compound & space group & system & theory & work function [eV] \\
\hline
TiMoNi4 & C2/m & (110) surface, 10.1 Å film & r²SCAN & 4.5 \\